Relaxed structures from a DFT study of N on Si's site at the perfect screw dislocation in Si (Fd-3m)

They can include metastable forms and reference structures, such as a clean host or a free molecule. Learned potentials proposed many of the starting structures, and made any amorphous part.

The defect in the dipole's cell (NSi575, net moment 1 μB), relaxed in r2SCAN:
576
Lattice="20.3435 -18.8596 1.9249 19.8426 18.8596 -1.9245 0 0 15.3992" pbc="T T T"
Si 28.893 9.807 -0.959
Si 13.278 8.982 -0.695
Si 26.663 9.055 -0.74
Si 13.276 6.622 -0.629
Si 15.503 9.776 -0.551
Si 24.413 13.006 -0.576
Si 17.764 5.876 -0.463
Si 24.445 5.916 -0.541
Si 19.983 6.682 -0.455
Si 19.974 9.038 -0.494
Si 22.196 9.842 -0.538
Si 15.501 12.133 -0.514
Si 22.189 12.201 -0.484
Si 17.72 12.934 -0.44
Si 17.792 3.522 -0.325
Si 17.695 15.288 -0.306
Si 19.906 16.104 -0.287
Si 13.57 -0.453 0.047
Si 32.117 0.138 -0.014
Si 15.736 0.364 -0.033
Si 39.033 0.384 0.013
Si 19.831 18.455 -0.041
Si 5.589 0.442 0.082
Si 29.092 0.351 0.345
Si 24.648 -3.503 0.395
Si 13.504 -2.813 0.358
Si 5.482 2.788 0.359
Si 34.458 3.396 0.405
Si 32.208 2.543 0.531
Si 11.319 -3.704 0.643
Si 26.867 -2.702 0.56
Si 7.715 3.514 0.607
Si 11.308 -6.024 0.718
Si 7.709 5.89 0.701
Si 29.157 -6.64 0.835
Si 30.018 6.655 0.839
Si 30.022 9.017 0.916
Si 9.056 -6.692 1.042
Si 9.924 6.661 1.046
Si 9.925 9.027 0.966
Si 27.781 5.94 1.137
Si 31.359 -5.854 1.176
Si 27.779 3.601 1.195
Si 12.158 9.78 1.186
Si 25.548 9.843 1.229
Si 31.358 -3.468 1.282
Si 12.203 2.68 1.348
Si 14.408 5.847 1.34
Si 25.546 12.209 1.297
Si 6.761 -2.665 1.379
Si 16.632 6.646 1.437
Si 23.327 6.702 1.394
Si 16.625 9.002 1.39
Si 23.32 9.06 1.368
Si 18.847 9.805 1.431
Si 14.383 12.909 1.405
Si 4.543 -3.489 1.501
Si 25.579 2.778 1.51
Si 14.424 3.489 1.488
Si 21.105 5.902 1.476
Si 18.838 12.16 1.478
Si 21.056 12.967 1.466
Si 33.598 -2.802 1.571
Si 10.284 -0.55 1.604
Si 18.917 2.735 1.632
Si 21.129 3.546 1.604
Si 21.026 15.321 1.608
Si 25.595 0.422 1.795
Si 33.454 -0.462 1.856
Si 16.784 -0.43 1.95
Si 23.402 -0.383 1.886
Si 2.182 0.414 1.909
Si 12.404 0.355 1.881
Si 18.994 0.384 1.893
Si 35.681 0.354 1.928
Si 6.671 -0.339 2.029
Si 19.146 -16.125 2.185
Si 21.36 -15.308 2.204
Si 21.283 -3.54 2.206
Si 16.833 -2.784 2.183
Si 21.344 -12.953 2.333
Si 19.089 -6.708 2.336
Si 21.31 -5.896 2.346
Si 14.621 -3.591 2.288
Si 23.495 -2.723 2.252
Si 35.643 2.695 2.273
Si 4.355 3.573 2.285
Si 16.856 -12.251 2.376
Si 23.563 -12.147 2.408
Si 16.864 -9.884 2.423
Si 23.567 -9.789 2.44
Si 19.09 -9.069 2.38
Si 14.632 -5.947 2.419
Si 14.624 -13.077 2.467
Si 25.796 -6.625 2.515
Si 10.154 -2.775 2.511
Si 12.414 -9.098 2.621
Si 25.787 -8.98 2.577
Si 12.417 -6.748 2.629
Si 28.055 -3.498 2.594
Si 31.13 3.469 2.565
Si 28.034 -5.862 2.706
Si 8.811 2.869 2.655
Si 31.147 5.836 2.696
Si 28.842 0.537 2.85
Si 8.706 0.563 2.932
Si 28.895 9.822 2.894
Si 7.935 -5.87 3.034
Si 11.057 5.853 3.04
Si 32.504 -6.724 3.103
Si 28.893 2.845 3.083
Si 26.67 6.693 3.119
Si 26.667 9.055 3.124
Si 7.945 -3.499 3.155
Si 30.262 -2.767 3.245
Si 11.059 3.486 3.181
Si 13.284 6.635 3.224
Si 13.279 8.995 3.157
Si 24.444 5.923 3.313
Si 15.506 9.777 3.302
Si 22.193 9.836 3.309
Si 15.501 12.132 3.339
Si 24.409 12.996 3.262
Si 24.459 3.569 3.432
Si 17.756 5.869 3.385
Si 19.977 6.676 3.391
Si 19.97 9.033 3.354
Si 22.186 12.194 3.364
Si 17.719 12.937 3.413
Si 34.723 -3.6 3.475
Si 3.392 -2.72 3.485
Si 15.562 2.705 3.474
Si 22.248 2.765 3.547
Si 17.781 3.513 3.52
Si 36.928 -2.789 3.567
Si 17.698 15.292 3.552
Si 19.906 16.106 3.571
Si 26.791 -0.349 3.715
Si 3.233 -0.379 3.823
Si 20.117 -0.403 3.837
Si 36.859 -0.438 3.802
Si 15.608 0.36 3.826
Si 22.314 0.414 3.792
Si 39.067 0.38 3.845
Si 19.824 18.455 3.839
Si 13.382 -0.458 3.929
Si 32.508 0.347 3.905
Si 5.4 0.435 3.9
Si 22.487 -16.096 4.103
Si 18.018 -15.35 4.142
Si 17.952 -3.57 4.122
Si 20.163 -2.755 4.098
Si 24.64 -3.489 4.239
Si 13.492 -2.803 4.207
Si 30.397 -0.561 4.188
Si 5.468 2.794 4.211
Si 18.001 -12.995 4.278
Si 24.684 -12.932 4.335
Si 20.222 -12.184 4.267
Si 20.219 -9.826 4.307
Si 22.442 -9.019 4.349
Si 15.757 -6.731 4.33
Si 22.439 -6.66 4.297
Si 17.975 -5.927 4.254
Si 34.513 3.483 4.258
Si 13.532 -12.255 4.436
Si 15.755 -9.09 4.363
Si 24.662 -5.851 4.394
Si 26.86 -2.671 4.363
Si 32.293 2.675 4.394
Si 26.908 -12.15 4.506
Si 13.538 -9.898 4.499
Si 26.91 -9.795 4.519
Si 11.259 -3.528 4.457
Si 7.654 3.685 4.495
Si 11.267 -5.904 4.553
Si 7.667 6.004 4.569
Si 29.15 -6.69 4.695
Si 30.017 6.649 4.684
Si 29.14 -9.047 4.766
Si 9.929 9.023 4.823
Si 30.021 9.012 4.761
Si 9.052 -6.673 4.899
Si 9.92 6.666 4.895
Si 31.401 -6.025 5.026
Si 27.795 5.897 5.015
Si 31.415 -3.708 5.103
Si 27.788 3.533 5.096
Si 12.165 9.758 5.063
Si 25.536 9.861 5.073
Si 25.533 12.217 5.148
Si 6.77 -2.697 5.201
Si 12.213 2.653 5.228
Si 14.404 5.845 5.198
Si 23.319 6.705 5.243
Si 16.626 8.998 5.242
Si 23.315 9.062 5.218
Si 4.548 -3.505 5.34
Si 14.432 3.479 5.348
Si 21.1 5.904 5.324
Si 16.632 6.64 5.29
Si 18.849 9.804 5.283
Si 18.841 12.162 5.329
Si 14.385 12.907 5.26
Si 21.062 12.97 5.316
Si 33.598 -2.817 5.398
Si 25.569 2.784 5.365
Si 8.684 0.533 5.457
Si 18.909 2.737 5.477
Si 21.121 3.549 5.451
Si 21.037 15.327 5.46
Si 25.66 0.436 5.624
Si 33.662 -0.461 5.737
Si 6.563 -0.372 5.736
Si 23.445 -0.375 5.738
Si 18.98 0.384 5.715
Si 16.787 -0.433 5.75
Si 2.188 0.412 5.811
Si 35.824 0.356 5.793
Si 12.303 0.326 5.876
Si 19.155 -16.129 6.029
Si 21.368 -15.318 6.05
Si 16.828 -2.784 6.024
Si 14.617 -3.595 6.133
Si 21.287 -3.532 6.057
Si 23.5 -2.716 6.104
Si 35.67 2.698 6.114
Si 4.352 3.573 6.142
Si 21.348 -12.961 6.181
Si 16.88 -12.215 6.227
Si 19.099 -9.053 6.233
Si 19.093 -6.696 6.19
Si 21.313 -5.888 6.198
Si 14.659 -13.019 6.326
Si 23.568 -12.157 6.257
Si 16.877 -9.858 6.276
Si 23.563 -9.801 6.288
Si 14.634 -5.951 6.259
Si 12.409 -9.093 6.442
Si 25.79 -9.018 6.421
Si 12.411 -6.735 6.43
Si 25.784 -6.657 6.357
Si 28.006 -3.514 6.402
Si 8.818 2.758 6.364
Si 31.121 3.481 6.428
Si 28.01 -5.877 6.545
Si 10.164 -2.883 6.504
Si 31.136 5.85 6.55
Si 30.356 -0.591 6.673
Si 28.892 9.813 6.74
Si 10.267 -0.577 6.78
Si 7.919 -5.866 6.891
Si 30.25 -2.899 6.934
Si 11.04 5.852 6.89
Si 26.649 6.73 6.945
Si 32.517 -6.759 6.996
Si 7.916 -3.499 7.033
Si 28.895 2.788 7.022
Si 11.028 3.482 7.006
Si 13.275 8.989 7.03
Si 26.656 9.075 6.959
Si 13.274 6.627 7.084
Si 24.415 13 7.124
Si 17.766 5.875 7.239
Si 24.437 5.928 7.159
Si 19.986 6.679 7.246
Si 19.976 9.036 7.207
Si 15.503 9.772 7.154
Si 22.198 9.84 7.163
Si 15.501 12.128 7.191
Si 22.19 12.199 7.218
Si 34.713 -3.597 7.317
Si 3.411 -2.722 7.331
Si 15.583 2.709 7.332
Si 24.447 3.574 7.284
Si 17.718 12.934 7.265
Si 36.921 -2.788 7.422
Si 22.236 2.768 7.394
Si 17.796 3.521 7.377
Si 17.695 15.29 7.402
Si 19.905 16.105 7.419
Si 32.38 0.313 7.602
Si 22.282 0.415 7.62
Si 13.576 -0.451 7.747
Si 3.356 -0.378 7.691
Si 20.08 -0.403 7.677
Si 26.619 -0.385 7.657
Si 36.873 -0.44 7.701
Si 15.743 0.366 7.668
Si 39.058 0.384 7.722
Si 19.821 18.456 7.683
Si 5.584 0.441 7.787
Si 20.159 -2.752 7.947
Si 28.716 0.567 7.855
Si 22.483 -16.093 7.965
Si 18.036 -15.341 7.989
Si 17.946 -3.564 7.971
Si 18.012 -12.987 8.126
Si 20.229 -12.181 8.114
Si 22.437 -6.664 8.147
Si 17.969 -5.92 8.106
Si 24.634 -3.507 8.086
Si 13.507 -2.811 8.058
Si 5.48 2.788 8.062
Si 34.519 3.468 8.092
Si 24.686 -12.931 8.195
Si 20.223 -9.825 8.156
Si 15.754 -9.083 8.216
Si 22.443 -9.021 8.198
Si 15.749 -6.725 8.183
Si 24.658 -5.864 8.239
Si 26.851 -2.699 8.22
Si 32.299 2.645 8.21
Si 13.525 -12.231 8.287
Si 13.525 -9.867 8.348
Si 11.321 -3.702 8.342
Si 7.713 3.514 8.311
Si 26.901 -12.13 8.405
Si 26.905 -9.78 8.396
Si 11.309 -6.022 8.417
Si 7.708 5.892 8.406
Si 29.143 -6.679 8.538
Si 30.016 6.67 8.54
Si 29.141 -9.039 8.618
Si 30.024 9.028 8.617
Si 9.057 -6.688 8.741
Si 9.924 9.032 8.678
Si 9.924 6.664 8.753
Si 31.374 -5.954 8.867
Si 31.378 -3.61 8.925
Si 27.751 3.694 8.916
Si 27.762 6.009 8.854
Si 12.148 9.804 8.917
Si 25.55 9.841 8.94
Si 14.409 5.849 9.048
Si 25.548 12.207 9.002
Si 6.762 -2.667 9.08
Si 12.204 2.68 9.05
Si 16.634 6.646 9.139
Si 23.328 6.703 9.101
Si 16.626 9.003 9.094
Si 23.321 9.061 9.072
Si 18.848 9.804 9.133
Si 14.376 12.914 9.104
Si 4.545 -3.493 9.203
Si 33.578 -2.812 9.239
Si 25.568 2.798 9.209
Si 14.426 3.49 9.192
Si 21.108 5.901 9.18
Si 18.838 12.16 9.18
Si 21.057 12.966 9.167
Si 10.287 -0.549 9.303
Si 18.921 2.735 9.337
Si 21.133 3.545 9.313
Si 21.025 15.32 9.312
Si 33.468 -0.465 9.542
Si 25.489 0.44 9.507
Si 23.33 -0.379 9.603
Si 2.175 0.415 9.623
Si 12.407 0.355 9.582
Si 18.999 0.385 9.605
Si 35.691 0.351 9.626
Si 16.79 -0.429 9.655
Si 6.671 -0.34 9.73
Si 19.153 -16.124 9.886
Si 21.364 -15.307 9.906
Si 21.286 -3.537 9.907
Si 16.836 -2.783 9.885
Si 21.346 -12.951 10.034
Si 19.094 -6.699 10.038
Si 21.314 -5.891 10.049
Si 14.623 -3.588 9.989
Si 23.498 -2.718 9.953
Si 35.648 2.698 9.968
Si 4.355 3.579 9.989
Si 16.881 -12.221 10.074
Si 23.564 -12.147 10.109
Si 16.877 -9.862 10.124
Si 23.565 -9.79 10.141
Si 19.1 -9.056 10.082
Si 14.635 -5.944 10.119
Si 14.657 -13.028 10.163
Si 25.788 -6.629 10.211
Si 10.156 -2.775 10.211
Si 31.156 3.483 10.243
Si 12.416 -9.091 10.321
Si 25.784 -8.982 10.277
Si 12.42 -6.743 10.329
Si 28.019 -3.506 10.261
Si 28.751 0.591 10.304
Si 28.021 -5.865 10.397
Si 8.811 2.87 10.355
Si 31.154 5.846 10.389
Si 8.708 0.563 10.631
Si 28.896 9.822 10.599
Si 7.936 -5.87 10.735
Si 28.915 2.863 10.743
Si 11.058 5.855 10.743
Si 30.25 -2.851 10.815
Si 26.669 9.058 10.844
Si 32.484 -6.688 10.856
Si 7.947 -3.5 10.855
Si 11.06 3.487 10.882
Si 13.281 6.643 10.931
Si 26.674 6.695 10.856
Si 13.274 9.008 10.871
Si 24.447 5.923 11.023
Si 15.503 9.784 11.002
Si 22.194 9.835 11.011
Si 15.495 12.141 11.04
Si 24.41 12.994 10.966
Si 24.471 3.568 11.148
Si 17.758 5.868 11.087
Si 19.979 6.675 11.094
Si 19.972 9.032 11.055
Si 22.188 12.193 11.065
Si 17.715 12.941 11.113
Si 34.704 -3.595 11.157
Si 3.393 -2.722 11.186
Si 15.565 2.7 11.174
Si 17.783 3.512 11.223
Si 17.686 15.297 11.25
Si 36.91 -2.782 11.267
Si 30.371 -0.613 11.333
Si 22.258 2.764 11.258
Si 19.898 16.108 11.27
Si 26.788 -0.325 11.359
Si 3.236 -0.38 11.528
Si 36.803 -0.434 11.537
Si 15.61 0.357 11.529
Si 22.319 0.416 11.535
Si 19.817 18.458 11.541
Si 13.384 -0.459 11.63
Si 20.122 -0.401 11.561
Si 32.445 0.348 11.583
Si 5.402 0.437 11.602
Si 39.029 0.381 11.567
Si 22.486 -16.093 11.808
Si 18.023 -15.347 11.843
Si 17.958 -3.568 11.825
Si 20.17 -2.753 11.803
Si 24.666 -3.467 11.938
Si 13.492 -2.804 11.908
Si 5.47 2.797 11.912
Si 18.006 -12.99 11.978
Si 24.688 -12.924 12.038
Si 20.227 -12.178 11.969
Si 20.226 -9.819 12.009
Si 15.759 -6.727 12.032
Si 22.453 -6.648 12
Si 17.978 -5.923 11.956
Si 34.508 3.476 11.953
Si 13.54 -12.243 12.133
Si 15.759 -9.084 12.064
Si 22.45 -9.008 12.051
Si 24.679 -5.829 12.095
Si 26.891 -2.626 12.056
Si 32.283 2.677 12.084
Si 26.911 -12.136 12.21
Si 13.541 -9.89 12.2
Si 26.916 -9.776 12.222
Si 11.26 -3.529 12.158
Si 7.655 3.689 12.195
Si 11.268 -5.904 12.255
Si 7.67 6.01 12.269
Si 29.152 -6.646 12.399
Si 30.024 6.638 12.385
Si 29.143 -9.013 12.471
Si 9.929 9.039 12.521
Si 30.022 9.004 12.462
Si 9.053 -6.673 12.601
Si 9.922 6.678 12.593
Si 27.822 5.839 12.729
Si 31.363 -5.878 12.766
Si 27.849 3.446 12.825
Si 12.152 9.805 12.763
Si 25.536 9.862 12.785
Si 31.336 -3.498 12.867
Si 6.771 -2.697 12.9
Si 12.213 2.65 12.926
Si 14.407 5.837 12.893
Si 23.32 6.703 12.95
Si 16.626 9.001 12.939
Si 23.316 9.061 12.921
Si 25.534 12.218 12.854
Si 4.55 -3.507 13.041
Si 14.432 3.473 13.044
Si 21.1 5.904 13.027
Si 16.631 6.642 12.988
Si 18.849 9.805 12.98
Si 18.842 12.163 13.025
Si 14.378 12.923 12.96
Si 21.062 12.97 13.014
Si 33.582 -2.817 13.082
Si 25.604 2.77 13.072
Si 8.687 0.533 13.153
Si 18.912 2.735 13.18
Si 21.125 3.549 13.156
Si 21.035 15.328 13.154
Si 6.568 -0.372 13.434
Si 18.979 0.384 13.428
Si 25.77 0.43 13.357
Si 33.482 -0.493 13.477
Si 16.787 -0.435 13.456
Si 23.519 -0.37 13.461
Si 35.688 0.343 13.525
Si 2.184 0.415 13.51
Si 12.301 0.324 13.575
Si 19.148 -16.126 13.736
Si 16.828 -2.786 13.725
Si 21.366 -15.312 13.754
Si 14.617 -3.596 13.834
Si 21.302 -3.527 13.759
Si 23.522 -2.712 13.809
Si 35.637 2.685 13.824
Si 4.354 3.578 13.841
Si 21.354 -12.951 13.883
Si 16.879 -12.218 13.926
Si 19.1 -9.051 13.934
Si 19.099 -6.693 13.891
Si 21.32 -5.884 13.9
Si 14.657 -13.024 14.022
Si 23.578 -12.137 13.959
Si 16.878 -9.859 13.976
Si 23.584 -9.773 13.99
Si 14.633 -5.952 13.961
Si 12.409 -9.097 14.145
Si 25.817 -8.966 14.121
Si 12.41 -6.738 14.132
Si 25.835 -6.584 14.06
Si 28.106 -3.331 14.13
Si 8.819 2.757 14.061
Si 31.139 3.471 14.128
Si 28.076 -5.753 14.249
Si 10.164 -2.884 14.204
Si 31.144 5.841 14.253
Si 10.266 -0.577 14.48
Si 7.919 -5.866 14.593
Si 11.041 5.852 14.583
Si 26.665 6.7 14.643
Si 32.492 -6.691 14.702
Si 7.916 -3.5 14.733
Si 11.028 3.482 14.703
Si 30.309 -2.421 14.769
Si 28.994 2.616 14.75
Si 34.695 -3.585 15.02
Si 3.411 -2.721 15.027
Si 15.581 2.706 15.029
Si 24.462 3.561 14.983
Si 36.908 -2.784 15.121
Si 22.248 2.763 15.093
N 30.481 -0.64 15.181
Si 22.316 0.411 15.323
Si 3.362 -0.376 15.383
Si 20.101 -0.403 15.379
Si 26.854 -0.389 15.389
Si 36.836 -0.436 15.392
Si 20.162 -2.753 15.645
Si 22.484 -16.09 15.664
Si 18.013 -15.353 15.694
Si 17.949 -3.564 15.671
Si 18 -12.998 15.827
Si 20.222 -12.185 15.815
Si 22.446 -6.662 15.846
Si 17.969 -5.922 15.805
Si 24.691 -12.923 15.894
Si 20.222 -9.828 15.855
Si 15.752 -9.087 15.916
Si 22.445 -9.019 15.898
Si 15.749 -6.728 15.883
Si 24.669 -5.857 15.942
Si 13.527 -12.24 15.988
Si 13.527 -9.874 16.05
Si 26.906 -12.117 16.102
Si 26.915 -9.762 16.093
Si 29.148 -9.011 16.313
